Computed values

Ni6GaSe2 [I4mm] by r2SCAN → G 61.2 GPa, elastic modulus 159 GPa, Poisson coefficient 0.30, crystal density 8.18 g cm⁻³, K 132 GPa, universal elastic anisotropy index 0.09
InHg2AgS4 [#8] by r2SCAN+rVV10 → G 13.0 GPa, elastic modulus 36.1 GPa, Poisson coefficient 0.39, crystal density 6.27 g cm⁻³, K 55.4 GPa, universal elastic anisotropy index 0.32